When MeOH adsorbed on AlN(10-10), with one F on each top Al and one H on each top N (coverage 1.08 per nm², intact) is calculated with r²SCAN+rVV10 (remark: not checked against measurements), the Ead (negative values indicate attraction to the surface) is -0.79 eV.

When C2H6 adsorbed on bare hexagonal La2O3(0001) (coverage 0.83 per nm², intact) is calculated with HSE06-D3//r²SCAN+rVV10, the Ead (negative values indicate attraction to the surface) is -0.36 eV.

We ran r²SCAN+rVV10//rev-vdW-DF2 on HCl adsorbed on Ru/Si-terminated CsCl-type RuSi(110) precovered with 6.2 P per nm² (0.97 nm² cell) (remark: the same calculation in rev-vdW-DF2 missed its lab check on clean surfaces) and found that its adsorption energy, with more negative values meaning stronger binding is -0.29 eV.

When H2 on Al/Sc-terminated Al3Sc(111) with 8.6 preadsorbed CH3 per nm² (periodic surface cell of 1.16 square nanometres) is calculated with optB88-vdW//rev-vdW-DF2 (remark: the same calculation in rev-vdW-DF2 missed its lab check on clean surfaces), the adsorption energy, with more negative values meaning stronger binding is -0.09 eV.

We ran rev-vdW-DF2 on Al(N(CH3)2)3 adsorbed on Al-terminated RuAl(100) precovered with 1.9 Me-amd per nm² (1.61 nm² cell, Me-amd: N,N'-dimethylacetamidinate) (remark: this method missed its lab check on clean surfaces) and found that its adsorption energy, with more negative values meaning stronger binding is -2.64 eV and its coverage-induced change in adsorption energy from the clean surface (positive if weaker) is 0.32 eV.

We ran rev-vdW-DF2 on atomic Cl adsorbed on Si-terminated Mo3Si(110) precovered with 8.9 Si per nm² (periodic surface cell of 1.35 square nanometres) (remark: this method missed its lab check on clean surfaces) and found that its adsorption energy, with more negative values meaning stronger binding is -3.52 eV and its coverage-induced change in adsorption energy from the clean surface (positive if weaker) is -0.18 eV.

We ran r²SCAN+rVV10 on SiMe4 adsorbed on fluorinated rutile SnO2(110), with 4.7 terminal F and 4.7 bridging F per nm² (adsorbed without dissociation, 0.78/nm²) (remark: not checked against measurements; the gap nearly closes, so it's sensitive to the cell and method; depends on the slab's thickness; at best metastable, as a reacted form is lower in r2SCAN+rVV10) and found that its Ead (negative values indicate attraction to the surface) is -0.51 eV.

When Ti(OiPr)4 adsorbed on Ge(100)-(2×1), with one Cl on each dimer atom (coverage 0.39 per nm², intact) is calculated with r²SCAN+rVV10 (remark: not checked against measurements), the Ead (negative values indicate attraction to the surface) is -0.77 eV.

When NH2 on Pt(111) precovered with 0.25 ML O in fcc sites, (2×2) cell (adsorbed without dissociation, 0.94/nm²) is calculated with RPBE (remark: not checked against measurements), the Ead (negative values indicate attraction to the surface) is -1.70 eV.

When B2H6 adsorption on isolated single-layer h-BN without a substrate (adsorbed without dissociation, 0.74/nm²) is calculated with r²SCAN+rVV10 (remark: not checked against measurements), the Ead (negative values indicate attraction to the surface) is -0.23 eV.

When MoCl5 on Si-terminated tetragonal MoSi2(112) with 6.5 CH3 nm⁻² preadsorbed (periodic surface cell of 1.24 square nanometres) is calculated with rev-vdW-DF2 (remark: this method missed its lab check on clean surfaces; the surface itself rearranges; includes a transfer of charge that depends on the cell, and is probably overstated; it may split as it lands; the layer has a lower arrangement that the search missed; may include a further rebuilding of the surface), the adsorption energy, with more negative values meaning stronger binding is -1.28 eV.

We ran RPBE-D3//r²SCAN+rVV10 on (benzene)(1,3-cyclohexadiene)ruthenium adsorbed on bare monoclinic WO3(001) (coverage 0.92 per nm², intact) (remark: not checked against measurements; the gap nearly closes, so it's sensitive to the cell and method) and found that its Ead (negative values indicate attraction to the surface) is -1.45 eV.

When H2O adsorbed on Ru(10-15) precovered with 5.9 C2H5 per nm² (1.35 nm² cell) is calculated with RPBE//rev-vdW-DF2 (remark: the same calculation in rev-vdW-DF2 missed its lab check on clean surfaces; the layer has a lower arrangement that the search missed; the search may have missed a lower arrangement of the layer), the adsorption energy, with more negative values meaning stronger binding is 0.18 eV.

We ran RPBE-D3//r²SCAN+rVV10 on XeF2 on NH2/H-terminated Si(100)-(2×1), one of each per dimer, with the NH2 groups all on one side of the dimer row (adsorbed without dissociation, 0.85/nm²) (remark: not checked against measurements; at best metastable, as a reacted form is lower in r2SCAN+rVV10) and found that its Ead (negative values indicate attraction to the surface) is -0.28 eV.

When NH3 adsorbed on N-precovered (7.9 nm⁻²) Si-terminated TaSi2(10-12) (periodic surface cell of 1.53 square nanometres) is calculated with rev-vdW-DF2 (remark: this method missed its lab check on clean surfaces; the surface itself rearranges; the search may have missed a lower arrangement of the layer; may include a further rebuilding of the surface), the adsorption energy, with more negative values meaning stronger binding is -1.51 eV and the coverage-induced change in adsorption energy from the clean surface (positive if weaker) is -0.63 eV.

When atomic N adsorbed on bare tetragonal SrTiO3(001), TiO2-ended (coverage of 0.83 nm⁻²) is calculated with r²SCAN+rVV10 (remark: not checked against measurements; the real surface's reconstruction is left out; a bond of the surface opens), the Ead (negative values indicate attraction to the surface) is -2.46 eV and the ΔE_ads relative to ½ N2(g) is 2.33 eV.

When EtOH adsorbed on amorphous Si3N4 with 4.3 F and 4.3 NH per nm² (coverage 0.86 per nm², intact) is calculated with HSE06-D3//r²SCAN+rVV10 (remark: not checked against measurements; one small patch, and a learned potential made the glass; the surface is metastable, as it has a lower form), the Ead (negative values indicate attraction to the surface) is -0.70 eV.

When Ti(NMe2)4 adsorbed on W(110), with half a layer of O in threefold hollows (2×1) (adsorbed without dissociation, 0.88/nm²) is calculated with r²SCAN+rVV10 (remark: not checked against measurements; at best metastable, as a reacted form is lower in r2SCAN+rVV10), the Ead (negative values indicate attraction to the surface) is -1.98 eV.

When adsorbed Si2Cl6 on the hydroxylated (001) surface of monoclinic HfO2, with 7.6 bridging OH groups per nm² (adsorbed without dissociation, 0.95/nm²) is calculated with r²SCAN+rVV10 (remark: not checked against measurements; partly dissociated, with a bond stretched by over 18%), the Ead (negative values indicate attraction to the surface) is -2.19 eV.

We ran HSE06-D3//r²SCAN+rVV10 on hydroxylated α-Al2O3(0001) with 5.1 terminal OH and 5.1 bridging OH per nm², with ZrCl4 adsorbed (adsorbed without dissociation, 0.73/nm²) (remark: not checked against measurements; a bond of the surface opens) and found that its Ead (negative values indicate attraction to the surface) is -2.15 eV.

We ran rev-vdW-DF2//r²SCAN+rVV10 on OH adsorbed on hydroxylated monoclinic ZrO2(-111), with 2.3 terminal OH, 2.3 bridging OH and 2.3 H2O per nm² (adsorbed without dissociation, 0.75/nm²) (remark: not checked against measurements) and found that its Ead (negative values indicate attraction to the surface) is -1.46 eV.

When Si2Cl6(ads) on C54-TiSi2(111) (Si-term., 5.1 I/nm² preadsorbed) (periodic surface cell of 1.36 square nanometres) is calculated with RPBE//rev-vdW-DF2 (remark: the same calculation in rev-vdW-DF2 missed its lab check on clean surfaces), the adsorption energy, with more negative values meaning stronger binding is 0.45 eV and the coverage-induced change in adsorption energy from the clean surface (positive if weaker) is 0.07 eV.

We ran ωB97M-V//r²SCAN+rVV10 on HNMe2 adsorbed on α-cristobalite SiO2(101) with 4.9 NH2 per nm² (adsorbed without dissociation, 0.61/nm²) (remark: not checked against measurements; the surface is metastable, as it has a lower form) and found that its Ead (negative values indicate attraction to the surface) is -0.54 eV.

When N2O on the bare GaAs(110) surface (adsorbed without dissociation, 0.74/nm²) is calculated with ωB97M-V//r²SCAN+rVV10 (remark: the same calculation in r2SCAN+rVV10 missed its lab check; at best metastable, as a reacted form is lower in r2SCAN+rVV10), the Ead (negative values indicate attraction to the surface) is -0.34 eV.

We ran r²SCAN+rVV10 on octafluorocyclobutane adsorbed on GaN(0001), with OH on three in four of the top Ga atoms and H2O on the rest (adsorbed without dissociation, 0.95/nm²) (remark: not checked against measurements; the slab has an unscreened polarization field; the surface is metastable, as it has a lower form) and found that its Ead (negative values indicate attraction to the surface) is -0.41 eV.

When AlClF2 adsorbed on Al-terminated Ni2Al3(10-11) is calculated with r²SCAN+rVV10//rev-vdW-DF2 (remark: the same calculation in rev-vdW-DF2 missed its lab check), the adsorption energy, with more negative values meaning stronger binding is -2.81 eV and the E_form using solid Al and HCl, HF and H2 gases as references is -6.39 eV.

When Mo(CH2CHCH2)Cp(CO)2 adsorbed on Mo(110) precovered with 4.6 O per nm² (periodic surface cell of 1.75 square nanometres) is calculated with RPBE//rev-vdW-DF2 (remark: the same calculation in rev-vdW-DF2 missed its lab check on clean surfaces), the adsorption energy, with more negative values meaning stronger binding is -1.75 eV.

When C2H2 adsorbed on a Si-terminated ZrSi2(021) slab (axes c < a < b) is calculated with r²SCAN+rVV10//rev-vdW-DF2 (remark: the same calculation in rev-vdW-DF2 missed its lab check), the adsorption energy, with more negative values meaning stronger binding is -2.76 eV and the E_form using CH4 gas and H2 gas as references is 2.15 eV.

When adsorbed atomic Br on Al-terminated Al3Ta(110) precovered with 9.3 × 10¹⁴ C atoms/cm² (periodic surface cell of 1.4 square nanometres) is calculated with r²SCAN+rVV10//rev-vdW-DF2 (remark: the same calculation in rev-vdW-DF2 missed its lab check on clean surfaces; the surface itself rearranges; the layer has a lower arrangement that the search missed; the search may have missed a lower arrangement of the layer; may include a further rebuilding of the surface), the adsorption energy, with more negative values meaning stronger binding is -4.54 eV.

We ran RPBE//rev-vdW-DF2 on SiHCl3_ad on the CoSi(100) facet terminated by both Co and Si in the presence of 20.5 preadsorbed cobalt atoms per nm² (periodic surface cell of 1.17 square nanometres) (remark: the same calculation in rev-vdW-DF2 missed its lab check on clean surfaces; it may split as it lands) and found that its adsorption energy, with more negative values meaning stronger binding is 0.35 eV.

When H2 adsorbed on H-precovered (21.4 nm⁻²) Al-terminated Al3Ti(110) (periodic surface cell of 1.4 square nanometres) is calculated with optB88-vdW//rev-vdW-DF2 (remark: the same calculation in rev-vdW-DF2 missed its lab check on clean surfaces), the adsorption energy, with more negative values meaning stronger binding is -0.10 eV and the coverage-induced change in adsorption energy from the clean surface (positive if weaker) is -0.03 eV.

We ran optB88-vdW//rev-vdW-DF2 on NiCl2 adsorbed on (111)-oriented, Ni/Si-terminated NiSi after prior adsorption of 5.2 I atoms per nm² (periodic surface cell of 1.16 square nanometres) (remark: the same calculation in rev-vdW-DF2 missed its lab check on clean surfaces; the layer rearranges into a higher form than its reference, and a lower one may exist; it may split as it lands) and found that its adsorption energy, with more negative values meaning stronger binding is -2.74 eV and its coverage-induced change in adsorption energy from the clean surface (positive if weaker) is 1.29 eV.